First-principles data

Q: What does SCAN give for B2 YAu in Pm-3m?
A: The formation energy from the elements is -1.1 eV per atom.